Computed values

gaseous carbon tetrafluoride (CF4), C atom (bonded to 4 F), molecule in vacuo by r²SCAN on r²SCAN+rVV10 geometries -> Bader charge of C (ground state) 2.62 e, Bader charge of C (with the core hole, counting its charge) 1.56 e
reaction Ir(EtCp)(cod)* → Ir(cyclo[CCH2CH2CHCHCH2CH2CH])(EtCp)* + H* on Ir(111) precovered with 5.0 O per nm², 1.61 nm² cell, cod: 1,5-cyclooctadiene by optB88-vdW//rev-vdW-DF2 (remark: the same calculation in rev-vdW-DF2 missed its lab check on clean surfaces' barriers; the barrier may be too high, as the path starts above the reactants' lowest state; any barrier to entering the layer is left out) -> energy of the transition state relative to the gas-phase reactant -0.66 eV
glassy InGaZnO4, O atom (neighbours Ga at 1.84 Å (which has 4 O), Zn at 1.99 Å (4 O), In at 2.16 Å (5 O); 2.35 Å from the defect) at an O vacancy holding one H (charge +1; as H on metal; the missing O was bonded to 1 In, 1 Ga and 2 Zn; nearest metals Zn at 2.1 Å, Ga at 2.1 Å, In at 2.1 Å, Zn at 2.3 Å and Zn at 3.3 Å) by LAK ΔSCF on r²SCAN geometries (remark: not checked against measurements; a learned potential made the glass; without the cell's charged background, about 0.2 eV higher per unit of positive charge) -> core-level O 1s binding-energy shift (relative to its element's mean in the defect-free film) 0.11 eV
the gas-phase dissociation GeMeBr2 → GeMeBr + Br by B2GP-PLYP-D3(BJ)//ωB97X-D3(BJ) (remark: not checked against measurements) -> bond dissociation energy at 0 K 2.08 eV
single K atom on suspended single-layer 1T-HfS2 with one V_S in the top face by HSE06+rVV10 on r²SCAN+rVV10 geometries (remark: the same calculation in r2SCAN+rVV10 missed its lab check) -> energy relative to the free atom (at the transition state for passing through) 2.04 eV, energy relative to an adatom on the pristine sheet (at the transition state for passing through) 4.70 eV
CH3NH2* dissociation into CH3* + NH2* on the silicon-terminated (210) surface of TiSi (b < c < a setting) by rev-vdW-DF2 (remark: this method missed its lab check) -> activation barrier from the adsorbed reactant 2.09 eV, energy of the transition state relative to the gas-phase reactant 0.71 eV
4H-SiC, N at an interstitial site (N(i)), μ_tot(q = +2) = 1 μB, μ_tot(q = +1) = 0 μB by DD-r²SCAN (remark: such values missed their lab check) -> vertical emission energy if radiative (electron capture at charge +2) 2.70 eV, vertical photoionization energy (hole release from charge +2) 0.80 eV
Σ51 (117)[1-10] symmetric tilt grain boundary in diamond-cubic Ge by r²SCAN (remark: not checked against measurements; may depend on the cell's size) -> grain boundary energy 0.522 J/m², excess volume per area 0.34 Å
reaction Ru(Me-amd)2(CO)2* + O* → Ru(Me-amd)(CO)2* + CH3NC(CH3)(O)NCH3* on Ru(10-11), Me-amd: N,N'-dimethylacetamidinate by RPBE//rev-vdW-DF2 (remark: the saddle is only one stage's, and another may be higher; DFT didn't follow the whole path) -> activation barrier from the separately adsorbed reactants 1.81 eV
F occupying the oxygen site in a-Ga2O3, at the oxygen site with four gallium nearest neighbours at 1.86, 1.94, 2.05 and 2.08 Å prior to defect formation by r²SCAN (remark: a learned potential made the glass; not checked against measurements; one site in one model; the ion has left its site, so it's more like an interstitial near a neutral vacancy; a lower form of another sort isn't counted) -> transition level below conduction band (+1/-1) -0.18 eV
La-doped wurtzite Al0.75Sc0.25N with La on 16.7% of cation sites, (0001) film, in-plane biaxial strain -3%, a single quasi-random Al28Sc12La8N48 configuration, best (lowest) unconstrained path found for reversing P in 48 f.u. by r²SCAN+rVV10 (remark: not checked against measurements; the path passes a structure below both polar states; the saddle is unconfirmed) -> switching barrier 17.8 meV per formula unit
oxygen vacancy near the a-HfO2/a-In2O3 interface, depth in a-In2O3 = 0.6 Å, relative to interface 1 by TASK (remark: one site in one model; one charge is only metastable; the glass itself may hold the carrier; a lower structure may be missing; the same calculation in HSE06 missed its lab check) -> transition level above valence band of amorphous In2O3 (+2/+1) 2.03 eV
SiF adspecies on the Si termination of Mo3Si(110) by RPBE//rev-vdW-DF2 (remark: the same calculation in rev-vdW-DF2 missed its lab check) -> formation energy (against HF(g), SiH4(g) and H2(g)) -1.29 eV
methyl-functionalized amorphous SiO2 (model of SiOCH) with 2.8 Si-CH3/nm² and 1.4 OH/nm², tetrakis(dimethylamido)zirconium adsorbed, cell footprint 1.45 nm² by transition-state theory on HSE06-D3(BJ)//r²SCAN+rVV10 (remark: not checked against measurements; one patch of a glass that a learned potential made; the slab may have a lower form) -> Arrhenius activation energy of molecular desorption (250 °C) 1.11 eV, log10 of the rate constant of molecular desorption in s⁻¹ (150 °C) 9.0, log10 of the rate constant of molecular desorption in s⁻¹ (250 °C) 11.5
non-crystalline In-Zn oxide of metal composition In:Zn = 1:1, O atom (bonded to 2 In and 2 Zn; 3.85 Å from the defect) at an O vacancy (charge +2; the missing O was bonded to 3 In and 2 Zn; nearest metals In at 2.0 Å, In at 2.4 Å, Zn at 2.5 Å, Zn at 2.7 Å and In at 2.7 Å) by HSE06 on r²SCAN geometries (remark: such values missed their lab check; a learned potential made the glass) -> quadrupole coupling C_Q of ¹⁷O 3.34 MHz
chlorinated monoclinic HfO2(-111), with 2.3 terminal Cl and 6.9 bridging Cl per nm², one impact of a neutral 25 eV Ar atom, incident along the normal, aimed at a point 0.1 Å from the highest atom, which is Cl, on a line that passes 0.07 Å from Cl 2.1 Å above the top and 0.70 Å from Hf 0.2 Å below the top, slab at 0 K, at the moment of the greatest force on the projectile by PBEsol on r²SCAN geometries (remark: not checked against measurements; one trajectory, not a mean) -> potential energy (relative to the slab at rest and the projectile far away) 11.99 eV
aqueous cleavage of the Si-O bond of Si(CH2NH2)(OH)2-OSiH3 (a cluster model of a low-k film or a silane's monolayer) by HF with H3O⁺, with 3 extra water molecules treated explicitly, 1 mol L⁻¹ preassembled etchant, via an associative pathway by B3LYP-D4/C-PCM (remark: this method missed its lab check) -> Gibbs energy rise at 25 °C (between the two points that set ωB97M-V's barrier) 41.6 kJ/mol
β-Si3N4, Pd at the Si position (PdSi), μ_tot(q = -3) = 1 μB, μ_tot(q = -4) = 0 μB by r²SCAN (remark: an unsure charge correction; such values missed their lab check) -> emission width at 0 K (hole capture at charge -4) 0.49 eV
zinc-blende AlP [F-43m], B on P's site, charge -2, no free-carrier scattering by PBEsol (partly with r²SCAN force constants) + T-matrix and Boltzmann transport (remark: the same calculation in r2SCAN missed its lab check on dopants that give free carriers; the defect's scattering is probably a little low) -> threshold defect concentration (lowering the lattice thermal conductivity at 300 K by 10%) 4.2e+19 cm⁻³, threshold defect concentration (lowering the lattice thermal conductivity at 300 K by 50%) 7.1e+20 cm⁻³
gaseous InMe(NiPr2), name: (diisopropylamido)(methyl)indium by binary-encounter-Bethe (BEB) theory on Hartree-Fock orbitals with an ωB97M-V threshold (remark: not checked against measurements) -> total electron-impact ionization cross section at 50 eV 23.8 Å², total electron-impact ionization cross section at 70 eV 25.3 Å², total electron-impact ionization cross section at 100 eV 24.7 Å², total electron-impact ionization cross section at 200 eV 19.7 Å², total electron-impact ionization cross section at 500 eV 11.7 Å², total electron-impact ionization cross section at 1000 eV 7.14 Å²
one Mo atom on free-standing graphene with a four-atom vacancy (one C plus its three nearest neighbours removed) whose 6 rim atoms each carry one H, at the relaxed adatom position by r²SCAN+rVV10 -> Bader charge of Mo 0.90 e, Hirshfeld moment of Mo 3.51 μB, net spin moment 4 μB, shortest Mo-C distance 2.13 Å
bare, unpassivated (110) RuAl, C atom (bonded to 3 H and C) of intact adsorbed BuSH, areal coverage of 1.00 per square nanometer by RPBE ΔSCF on r²SCAN+rVV10 geometries (remark: not checked against measurements; at best metastable, as a reacted form is lower) -> core-level C 1s binding-energy shift (relative to C bonded to 3 H and C in gaseous BuSH, after adding the adsorbate-free surface's work function) -1.49 eV
F2/Cl/Si0.5Ge0.5(100)-(2×1) with 1 ML Cl, i.e. one Cl per surface dimer atom, coverage 0.82 per nm², reacted: split into 2 × F (on Si), 1 F-F bond opened by RPBE-D3//r²SCAN+rVV10 (remark: not checked against measurements; one random arrangement of the alloy; other products may be lower) -> reactive adsorption energy from the gas (negative if exothermic) -6.18 eV
pristine (100) surface of TiN, reaction RuCp2 → C10H9Ru* + H* (by C-H scission, with the H going to the surface's N; RuCp2 = bis(cyclopentadienyl)ruthenium) at a full inhibitor layer of 3-hexyne (bound by hexyne → C6H9* + ½ H2; 2.8 per nm²), cell footprint 1.78 nm² by r²SCAN+rVV10 (remark: not checked against measurements; a spectator ligand has slipped on or left its metal; an unconfirmed saddle) -> transition-state energy (relative to the separated reactants) 2.64 eV, shift of the transition-state energy by the inhibitor (inhibited less uninhibited surface, each at its best site) 2.41 eV
the aqueous cleavage of the Si-N bond of Si(NH2)3-NHSiH3 (a cluster model of silicon nitride) by OH⁻ with N(CH3)4⁺, 3 further explicit waters, etchant at 1 mol/L, its parts already together, associative path by PBE0-D3(BJ)/SMD//B3LYP-D4 (remark: this method missed its lab check) -> Gibbs energy of the reactant complex relative to the separated reactants (25 °C) 19.4 kJ/mol, Gibbs energy of the first transition state relative to the separated reactants (Si-O forms, 25 °C) 71.4 kJ/mol, Gibbs energy of the first intermediate relative to the separated reactants (adduct, 25 °C) 31.6 kJ/mol, Gibbs energy of the second transition state relative to the separated reactants (H transfer, 25 °C) 31.5 kJ/mol, Gibbs energy of the second intermediate relative to the separated reactants (adduct, 25 °C) 15.8 kJ/mol, Gibbs energy of the third intermediate relative to the separated reactants (adduct, 25 °C) 63.1 kJ/mol
B-doped wurtzite Al0.67Sc0.33N with B on 8.33% of cation sites, (0001) film, εxx = εyy = 0%, single SQS cell (Al28Sc16B4N48) by r²SCAN+rVV10 -> mean Born effective charge of Al (perpendicular to c) 2.64 e, mean Born effective charge of Al (along c) 2.76 e, mean Born effective charge of Sc (perpendicular to c) 3.11 e, mean Born effective charge of Sc (along c) 3.37 e, mean Born effective charge of B (perpendicular to c) 2.38 e, mean Born effective charge of B (along c) 2.46 e
the aqueous cleavage of the Ti-N bond of Ti(OOH)(OH)2-NHTi(OH)3 (a cluster model of titanium nitride in peroxide) by H2O2 (keeping its O-O bond), 3 further explicit waters, etchant at 1 mol/L, a path on which the metal first binds the new group by r²SCAN-D4/SMD//B3LYP-D4 (remark: this method missed its lab check; includes the metal's uptake of water; the metal may hold too few waters; forms with a further bridge, which can be much lower, were left out) -> Gibbs energy of the reactant complex relative to the separated reactants (25 °C) 1.9 kJ/mol, Gibbs energy of the first transition state relative to the separated reactants (Ti-O forms, 25 °C) 13.8 kJ/mol, Gibbs energy of the intermediate relative to the separated reactants (with the bond whole and a new group other than water on the metal, 25 °C) -3.0 kJ/mol, Gibbs energy of the second transition state relative to the separated reactants (Ti-N breaks, 25 °C) 58.4 kJ/mol, Gibbs energy of the product complex relative to the separated reactants (25 °C) -75.1 kJ/mol
gas-phase reaction AlH2I → AlI + H2 by ωB97M(2)//PBE0-D3(BJ) (remark: the same calculation in ωB97M-V missed its lab check on main-group barriers; the program warned about an electronic state) -> activation enthalpy at 298 K (one step) 311.8 kJ/mol
non-crystalline In-Zn oxide of metal composition In:Zn = 1:3, In atom (bonded to 5 O; 3.32 Å from the defect) at interstitial H (charge -1; as a hydroxyl; nearest metals Zn at 2.2 Å, Zn at 2.3 Å, Zn at 2.4 Å, Zn at 2.6 Å and In at 2.8 Å) by r²SCAN (remark: such values missed their lab check, which had only other elements; a learned potential made the glass; it may ionize in a larger cell; metals trap two of the electrons, and in HSE06 such forms are almost never as stable as charge +1) -> quadrupole coupling C_Q of ¹¹⁵In -101 MHz, field-gradient asymmetry η 0.51
ZrO2 (polar orthorhombic, No. 29) doped with Y and Ta on 6.25% and 6.25% of the cation sites respectively, epitaxially strained to the (001) plane of the polar phase at 0% biaxial strain, in its own lowest-energy orientation, single Zr28Y2Ta2O64 SQS by r²SCAN+rVV10 (remark: not checked against measurements) -> calculated band gap (counting any defect levels) 4.15 eV
gaseous WF6(NHMe2) by PBE0-D3(BJ) -> shortest W-F distance (centre to ligand) 1.859 Å, longest W-F distance (centre to ligand) 1.873 Å, W-N distance (centre to ligand) 2.328 Å, intrinsic atomic orbital charge on the central W 2.42 e, Bader charge on the central W 3.47 e
CsCl-type NiAl(110) / O (15.5 atoms/nm²) / CsCl-type NiAl(110) stack, bottom layer named first, in-plane close-packed directions parallel by GGA-PBEsol (remark: the same calculation in r2SCAN missed its lab check; an idealized interface; the parted faces rebuild; a lower structure may exist) -> work of separation (at the weakest cut) 2.21 J/m²